Simulation summary

* α-cristobalite SiO2(101) with 4.9 single silanols per nm², after adding 2.5 HF per nm², one impact of a neutral 50 eV Ar atom, incident along the normal, aimed at a point 0.1 Å from the highest Si atom, on a line that passes 0.65 Å from F 0.4 Å above the top and 0.10 Å from Si 1.1 Å below the top, slab at 0 K, at the moment of the greatest force on the projectile: r²SCAN molecular dynamics (remark: one trajectory, not a mean) net force on the projectile 43.7 eV/Å, internuclear distance between the projectile and the closest F atom 1.42 Å, height of the topmost host atom minus that of the projectile -1.28 Å
* (100)-oriented silicon with 13.5 × 10¹⁴ fluorine atoms/cm² added to its bare p(2×2) asymmetric-dimer surface, one impact of a neutral 50 eV Ar atom, incident along the normal, on a line that passes 1.99 Å from F 0.9 Å above the top and 1.23 Å from F 0.2 Å below the top, slab at 0 K, at the moment of the greatest force on the projectile: r²SCAN molecular dynamics (remark: one trajectory, not a mean) net force on the projectile 23.9 eV/Å, internuclear distance between the projectile and the closest F atom 1.62 Å, height of the topmost host atom minus that of the projectile -0.44 Å, kinetic energy of the projectile 37.03 eV
* clean Mo(110), one impact of a neutral 50 eV Ar atom, 75° off-normal incidence, aimed along a line 1.79 Å from one top-layer Mo atom and 1.24 Å from another, substrate temperature 0 K, at the instant of maximum force on the projectile: r²SCAN molecular dynamics (remark: one trajectory, not a mean) net force on the projectile 11.1 eV/Å, internuclear distance between the projectile and the closest Mo atom 2.01 Å, height of the topmost host atom minus that of the projectile -1.93 Å, kinetic energy of the projectile 46.84 eV
* clean monoclinic HfO2(-111) surface, one impact of a neutral 25 eV C atom, 0 K slab, normal-incidence trajectory whose line lies 0.80 Å from O 1.2 Å under the top and 1.59 Å from Hf 1.2 Å under the top, taken at the projectile's force maximum: r²SCAN molecular dynamics (remark: one trajectory, not a mean) net force on the projectile 44.1 eV/Å, internuclear distance between the projectile and the closest O atom 0.99 Å, height of the topmost host atom minus that of the projectile 0.69 Å
* self-standing graphene sheet, one impact of a neutral 50 eV Ar atom, θ = 0°, trajectory passing 1.10 Å from one outermost C and 1.11 Å from a second outermost C, substrate at 0 K, snapshot at the projectile's peak force: r²SCAN molecular dynamics (remark: one trajectory, not a mean) net force on the projectile 31.2 eV/Å, internuclear distance between the projectile and the closest C atom 1.63 Å, height of the topmost host atom minus that of the projectile -0.98 Å, kinetic energy of the projectile 25.38 eV
* clean Si0.5Ge0.5(100)-p(2×2) surface with buckled dimers, one impact of a neutral 35 eV Ar atom, incident along the normal, aimed at a point 0.1 Å from the highest Si atom, on a line that passes 0.10 Å from Si 0.9 Å below the top and 1.97 Å from Ge 3.1 Å below the top, slab at 0 K, at the moment of the greatest force on the projectile: r²SCAN molecular dynamics (remark: one trajectory, not a mean) net force on the projectile 60.9 eV/Å, internuclear distance between the projectile and the closest Si atom 1.42 Å, kinetic energy of the projectile 11.98 eV